DFT results

Formula	Symmetry	Theory	Remark	Result
Ni2IrTe4	C2/m	DFT (r2SCAN)	-	width of the hyperbolic frequency range 0.00 eV; interband ε_2 averaged over 800–2500 nm 44
Cs3Tm2BiTe6	C2/m	r2SCAN+rVV10	-	electric field gradient V_zz at Bi -8.23 ×10²¹ V/m²; EFG asymmetry (Bi) 0.05; unsigned quadrupole coupling constant (QCC) of Bi 84.0 MHz; highest nuclear quadrupole resonance frequency of bismuth 14.0 MHz
Zn3Ga2	R-3m	DFT (r2SCAN)	-	lightness (L*) 96; a* coordinate in CIELAB color space 0.00; CIELAB b* (+ yellow, − blue) 0.00; chroma C* 0.00
Ca2Au3Ge2	C2/m	DFT (r2SCAN)	-	real relative permittivity (n² − k²) at 633 nm -2.8; optical dielectric constant (imaginary part, 633 nm) 20
Ti5Fe4Ag	P4/mmm	DFT (r2SCAN)	-	maximum local spin magnetic moment μ_spin within a sphere 1.58 μB
RaCuScS3	Cmcm	r2SCAN shifted to the HSE06 gap	-	calculated absorption threshold measured from the band-gap energy 0.64 eV; direct-transition absorption onset at α = 10 × 10⁴ cm⁻¹ 3.17 eV; direct absorption coefficient at 589 nm 0.12 per μm; photovoltaic efficiency limit of a 0.5 μm film from direct optical transitions 11.3 %
Sr4Fe3O10	P-1	r2SCAN+U shifted to the HSE06 gap	-	calculated absorption threshold measured from the band-gap energy 0.04 eV; direct-transition absorption onset at α = 10 × 10⁴ cm⁻¹ 1.02 eV; direct absorption coefficient at 589 nm 19 per μm; photovoltaic efficiency limit of a 0.5 μm film from direct optical transitions 27.3 %
NbOF3	P42/mnm	r2SCAN+rVV10	-	number of electrons in occupied 4d states per Nb atom 2.3; Nb 4d-band center vs. VBM (occupied states) -3.74 eV; number of electrons in occupied 2p states per O atom 4.8; O 2p-band center vs. VBM (occupied states) -1.26 eV; number of electrons in occupied 2p states per F atom 5.4; F 2p-band center vs. VBM (occupied states) -2.94 eV
Tb7FeI12	R-3	r2SCAN+rVV10	-	local magnetic moment on Fe excluding 4f moments -0.64 μB
Gd2O2(CN2)	P-3m1	DFT (r2SCAN)	-	splitting between the top valence band and the next same-spin band 0.00 eV
Y2Ag3ScTe6	C2/m	r2SCAN+rVV10 shifted to the HSE06 gap	-	calculated absorption threshold measured from the band-gap energy 0.76 eV; direct-transition absorption onset at α = 10 × 10⁴ cm⁻¹ 2.20 eV; direct absorption coefficient at 589 nm 7.2 per μm; photovoltaic efficiency limit of a 0.5 μm film from direct optical transitions 13.8 %
In2SeS	R3m	r2SCAN+rVV10	-	electron effective mass 0.29 m_0
Ca7TaSi2N9	P21/m	hybrid DFT (HSE06)	-	calculated energy gap 3.3 eV
Ag(XeF2)2(PF6)	I4/mcm	r2SCAN+rVV10	-	B_0 37 GPa
Nb6Mo3Mn	P21/m	DFT (r2SCAN)	-	net spin moment 0.0 μB per atom
Fe2Co8Ni	C2/m	DFT (r2SCAN)	-	N_3d(E_F) of Fe in states/(eV·Fe atom) 0.45; N_3d(E_F) of Co in states/(eV·Co atom) 0.58; N_3d(E_F) of Ni in states/(eV·Ni atom) 0.57
Cu4SbP10	R3m	DFT (r2SCAN)	-	N_3d(E_F) of Cu in states/(eV·Cu atom) 0.068; N_5s(E_F) of Sb in states/(eV·Sb atom) 0.064; N_5p(E_F) of Sb in states/(eV·Sb atom) 0.95; N_3p(E_F) of P in states/(eV·P atom) 0.11
TmTl	Pm-3m	DFT (r2SCAN)	-	real relative permittivity (n² − k²) at 633 nm -5.1; optical dielectric constant (imaginary part, 633 nm) 25
Pd2Al13	P-1	DFT (r2SCAN)	metallic, and in good metals electrons carry most of the heat	bulk-to-shear modulus ratio 2.22; P-wave velocity V_P 6.51 km/s; transverse speed of sound 3.45 km/s; average elastic wave velocity v_m 3.86 km/s; Debye temperature 461 K; minimum phonon thermal conductivity 1.2 W/(m·K)
Ti4Fe5Al	P4/mmm	DFT (r2SCAN)	-	imaginary part of the interband dielectric function at 0.5 eV 23; imaginary part of the interband dielectric function at 0.75 eV 12; imaginary part of the interband dielectric function at 1 eV 8.9; imaginary part of the interband dielectric function at 1.25 eV 19; imaginary part of the interband dielectric function at 1.5 eV 25; imaginary part of the interband dielectric function at 2 eV 33
BaZn2F6	P-31m	DFT (r2SCAN)	-	stiffness coefficient c11 103 GPa; stiffness coefficient c12 59.8 GPa; stiffness coefficient c13 50.6 GPa; stiffness coefficient c33 81.1 GPa; stiffness coefficient c44 30.7 GPa; stiffness coefficient c15 13.4 GPa
NaAg5Cl6	C2/m	DFT (r2SCAN)	-	volume per atom 21 Å³/atom
Mg2ZrCu	P4mm	DFT (r2SCAN)	-	unsigned quadrupole coupling constant (QCC) of Cu 2.76 MHz; highest nuclear quadrupole resonance frequency of copper 1.38 MHz
La5Y6Sc	C2/m	DFT (r2SCAN)	-	fractional change in magnetic moment per fractional change in volume 2.38; bulk modulus under hydrostatic loading 30.6 GPa